Computed values

1. WO₃ in the amorphous state, reaction W-O + HCl → W-Cl + H-O of one molecule with one W-O bond, at one 1.7 Å bond picked for a low transition state, with the attacked W bonded to 5 O, and the leaving O to 1 W: PBE0-D3(BJ) on r2SCAN+rVV10 geometries (remark: barely checked against measurements; a learned potential made the glass; other bonds change too; its cells are open ones, with large voids; probably about 0.2 eV too low, to judge by coupled cluster on molecules; the search is unsure in glasses with a metal; the attacked bond doesn't fully break) relative TS energy ΔE_TS (w.r.t. the gas-phase reactant and guest-free glass) 0.01 eV, activation energy relative to the molecule's lowest-energy state next to the bond 0.38 eV
2. OH-terminated SiO₂(101) (α-cristobalite, single silanols, 4.9 OH nm⁻²), etch step (*O)ZrF3 + H2O(g) → *OH + ZrF3(OH)(g) (H2O breaking the last Zr-O back bond; once the site has reacted with 2 HF; Zr in place of the reacting Si atom; the site also has a dative bond to *OH), lateral cell size: 1.63 nm²: HSE06-D3(BJ)//r2SCAN+rVV10 (remark: r2SCAN+rVV10 missed its lab check on barriers; in some methods the barrier is that of a needless saddle; the saddle may be that of another motion) E(TS) − E(separated reactants) 0.77 eV, reverse barrier (from the adsorbed state) 1.64 eV, largest forward energy span between any two states of the reaction profile, including desorption 2.30 eV
3. SiOCN glass (H atomic fraction 11%, model stoichiometry Si₄₀O₄₀N₁₈C₁₀H₁₄), reaction Si-N + CH3OH → Si-OCH3 + H-N of one molecule with one Si-N bond, site-averaged over 3 representative bonds: r2SCAN on r2SCAN+rVV10 geometries (remark: barely checked against measurements; the glass is a bond-switching model; probably about 0.2 eV too low, to judge by coupled cluster on molecules; at some sites the attacked bond doesn't fully break; at some sites a higher saddle may lie on the way) relative TS energy ΔE_TS (w.r.t. the gas-phase reactant and guest-free glass) 2.49 eV, activation energy relative to the molecule's lowest-energy state next to the bond 2.51 eV
4. H-terminated Si(111) with one H per top-layer Si atom, etch step (*Si)GeCl3 + Cl(g) → *Si• + GeCl4(g) (Cl• breaking the last Ge-Si back bond, from the Ge side), in-plane supercell area: 1.15 nm2: RPBE//r2SCAN+rVV10 (remark: r2SCAN+rVV10 missed its lab check on barriers; semilocal DFT tends to lower or remove radicals' barriers; without the halogen atom's spin-orbit coupling) energy of the transition state relative to the isolated reactants 0.12 eV
5. GeSe₂ in the amorphous state, reaction Ge-Se + H2O → Ge-OH + H-Se of one molecule with one Ge-Se bond, minimum over the sampled bonds of this type: r2SCAN+rVV10 (remark: barely checked against measurements; a learned potential made the glass; probably about 0.2 eV too low, to judge by coupled cluster on molecules) relative TS energy ΔE_TS (w.r.t. the gas-phase reactant and guest-free glass) 0.22 eV
6. hydroxylated α-Al2O3(0001), with 15.3 bridging OH per nm², reaction O-H* + Ni(acac)2 → O-Ni(acac)* + Hacac (first ligand exchange), 1.37 nm² cell: ωB97M-V//r2SCAN+rVV10 (remark: r2SCAN+rVV10 missed its lab check on barriers; a spin crossing wasn't calculated) apparent activation energy (TS relative to the separated reactants) -1.04 eV, energy barrier of the reverse surface reaction, from adsorbed products 0.31 eV
7. amorphous ZrSiO4, reaction Si-O + H2 → Si-H + H-O of one molecule with one Si-O bond, at one 1.59 Å bond picked for a low transition state, with the attacked Si bonded to 4 O, and the leaving O to 1 Si and 1 Zr at an angle of 126° to the bond: r2SCAN+rVV10 (remark: barely checked against measurements; a learned potential made the glass; other bonds change too; probably about 0.2 eV too low, to judge by coupled cluster on molecules; the search is unsure in glasses with a metal; the highest of 2 saddles; the attacked bond doesn't fully break) relative TS energy ΔE_TS (w.r.t. the gas-phase reactant and guest-free glass) 1.41 eV, activation energy relative to the molecule's lowest-energy state next to the bond 1.34 eV
8. Si₀.₅Ge₀.₅(100) (2×1) reconstruction with one Cl on each atom of the dimers, etch step Cl(g) → Cl (on its neighbour Si), with none of the surface's bonds parted (the first reaction of Cl• near the Si-Si back bond of (*Ge)(*GeCl)(*Si)SiCl), in-plane supercell area: 1.22 nm2: rev-vdW-DF2//r2SCAN+rVV10 (remark: r2SCAN+rVV10 missed its lab check on barriers; another bond may react more easily; its electronic state is in doubt; one random arrangement of the alloy; semilocal DFT tends to lower or remove radicals' barriers; the etchant has already bound at the start; the saddle may be that of another motion; without the halogen atom's spin-orbit coupling) energy of the transition state relative to the isolated reactants -1.70 eV
9. hydrogenated amorphous silicon, with 10% H (modelled as H12Si108), reaction Si-H + NH3 → Si-NH2 + H2 of one molecule with one Si-H bond, at one 1.5 Å bond picked as typical, with the attacked Si bonded to H at 1.50, Si at 2.33, Si at 2.35 and Si at 2.48 Å, and the leaving H to 1 Si: r2SCAN on r2SCAN+rVV10 geometries (remark: barely checked against measurements; a learned potential made the glass; some cells of the glass have a lower form; probably about 0.2 eV too low, to judge by coupled cluster on molecules; the highest of 2 saddles) relative TS energy ΔE_TS (w.r.t. the gas-phase reactant and guest-free glass) 1.38 eV
10. MgSiO₃ in the amorphous state, reaction Si-O + HBr → Si-Br + H-O of one molecule with one Si-O bond, attack on Si with 4 O ligands, at one bond of length 1.64 Å selected for a low TS, leaving O attached to 2 Si and 1 Mg at 124° and 130° relative to the bond: r2SCAN on r2SCAN+rVV10 geometries (remark: barely checked against measurements; a learned potential made the glass; other bonds change too; probably about 0.2 eV too low, to judge by coupled cluster on molecules; the search is unsure in glasses with a metal) relative TS energy ΔE_TS (w.r.t. the gas-phase reactant and guest-free glass) 2.31 eV
11. TiSi₂O₆ in the amorphous state, reaction Ti-O + NH3 → Ti-NH2 + H-O of one molecule with one Ti-O bond, site-averaged over 3 representative bonds: r2SCAN+rVV10 (remark: barely checked against measurements; a learned potential made the glass; probably about 0.2 eV too low, to judge by coupled cluster on molecules; the search is unsure in glasses with a metal; at some sites the attacked bond doesn't fully break; at some sites a higher saddle may lie on the way) relative TS energy ΔE_TS (w.r.t. the gas-phase reactant and guest-free glass) 0.99 eV
12. La₂O₃ in the amorphous state, reaction La-O + H2O → La-OH + H-O of one molecule with one La-O bond, minimum over the sampled bonds of this type: r2SCAN+rVV10 (remark: barely checked against measurements; a learned potential made the glass; probably about 0.2 eV too low, to judge by coupled cluster on molecules; the search is unsure in glasses with a metal; the molecule may have easier ways to react; the attacked bond doesn't fully break) relative TS energy ΔE_TS (w.r.t. the gas-phase reactant and guest-free glass) -1.46 eV